Task: estimate the r²SCAN result for V(N)⁰ (next to 2 Al and 4 Sc) in ordered Sc0.75Al0.25N [C2/m, No. 12] (48-atom cell, from the pure elements).
Answer: ΔEf 3.79 eV

Task: estimate the GGA-PBE result for V(Sc)⁰ in ScAl2As3 [P-6m2, No. 187] (24-atom cell, from the pure elements) (remark: doubtful: it includes the strain energy of another functional's geometry).
Answer: ΔEf 3.37 eV

Task: estimate the PET-OMAD-S (machine-learned potential) result for H(i)⁰ in Zr2AlN MAX phase (32-atom cell, from the pure elements).
Answer: ΔEf -0.34 eV

Task: estimate the GGA-PBE result for As(Ga)⁰ in GaAl2PAs2 [P3m1, No. 156] (24-atom cell, from the pure elements).
Answer: ΔEf 1.92 eV

Task: estimate the rVV10 result for a neutral Zr vacancy in rock-salt ZrN [Fm-3m] (32-atom cell, Zr-rich) (remark: doubtful: it includes the strain energy of another functional's geometry).
Answer: ΔEf 2.62 eV

Q: What does PBE+D3 give for In(i)⁰ in ordered Cd0.5Zn0.5In2O4 [F-43m, No. 216] (28-atom cell, from the pure elements) (remark: doubtful: it includes the strain energy of another functional's geometry)?
A: The ΔEf is 4.46 eV.

Task: estimate the optB86b-vdW result for a neutral C interstitial in rock-salt HfN [Fm-3m] (32-atom cell, N-rich) (remark: doubtful: it includes the strain energy of another functional's geometry).
Answer: ΔEf 4.19 eV

Q: What does PBE+D3(BJ) give for In(As)⁰ (next to 1 Ga and 3 In) in InGa2As2Sb [P3m1, No. 156] (24-atom cell, from the pure elements) (remark: doubtful: it includes the strain energy of another functional's geometry)?
A: The ΔEf is 1.93 eV.

Q: What does LDA give for a neutral Ge vacancy in Ge2SiN4 [I-42d] (28-atom cell, from the pure elements) (remark: doubtful: it includes the strain energy of another functional's geometry)?
A: The ΔEf is 9.07 eV.

Q: What does RPBE give for Y(i)⁰ in yttrium tantalate (YTaO4) [P21, No. 4] (24-atom cell, from the pure elements) (remark: doubtful: it includes the strain energy of another functional's geometry)?
A: The ΔEf is 4.40 eV.

Q: What does PET-OMAD-S (machine-learned potential) give for V(Ta)⁰ in bcc tantalum (32-atom cell, from the pure elements)?
A: The ΔEf is 2.96 eV.
Experiment gives Ta (Im-3m) a vacancy formation energy of 2.8 eV (monovacancy formation enthalpy, positron annihilation).

Task: estimate the rev-vdW-DF2 result for V(Se)⁰ (site 3 of 4) in a sheet of BiSb3Se4Te2 (20-atom cell, from the pure elements) (remark: doubtful: it includes the strain energy of another functional's geometry).
Answer: ΔEf 1.28 eV

Q: What does SevenNet-0 (machine-learned potential) give for a neutral Nb-on-Bi antisite in Li2NbBiO6 [R3] (40-atom cell, from the pure elements)?
A: The ΔEf is -6.43 eV.

Task: estimate the LDA result for Sc(Sb)⁰ in ScGeSbTe4 [R3m, No. 160] (28-atom cell, from the pure elements) (remark: doubtful: it includes the strain energy of another functional's geometry).
Answer: ΔEf -2.60 eV

Task: estimate the GGA-PBEsol result for V(S)⁰ in ordered PbS0.5Se0.5 [P4/mmm, No. 123] (32-atom cell, from the pure elements).
Answer: ΔEf 2.11 eV

Q: What does GGA-PBE give for Si(Ge)⁰ (site 2 of 2) in SnGeSiN4 [Pm, No. 6] (28-atom cell, from the pure elements)?
A: The ΔEf is -2.33 eV.